Pt₂CuZn (P4/mmm) by OFR2 => formation energy from the elements -0.37 eV per atom
MoNi₃ (P6₃/mmc) by MACE-MPA-0 (machine-learned potential) => formation energy from the elements -0.05 eV per atom
V6Ge2P (P-62m) by vdW-DF-cx (remark: doubtful: it includes the strain energy of another functional's geometry) => formation energy from the elements -0.50 eV per atom
ordered Bi₂Te₀.₅Se₂.₅ (Cm) by HSE06+D3(BJ) => formation energy from the elements -0.40 eV per atom
Nb₂Ga (P-62m) by PET-OMAD-S (machine-learned potential) => formation energy from the elements -0.22 eV per atom
Y₃ScCu₄ (P4/mmm) by PET-OMat-S (machine-learned potential) => formation energy from the elements -0.25 eV per atom
LaPtIn₃ (I4mm) by BEEF-vdW => formation energy from the elements -0.55 eV per atom
MgHgZn₂Se₄ (R3m) by DFT (LDA) => formation energy from the elements -0.65 eV per atom
antiperovskite Cr₃PtN by OFR2 (remark: not the ground state; doubtful) => formation energy from the elements -0.33 eV per atom
ZrPb₂S₅Se (P3m1) by r2SCAN+rVV10 => formation energy from the elements -0.72 eV per atom
RbIrSe₂ (R-3m) by DFT (PBEsol) => formation energy from the elements -0.61 eV per atom
Ti₅Mo₃ (P4/mmm) by DFT (PBEsol) => formation energy from the elements -0.06 eV per atom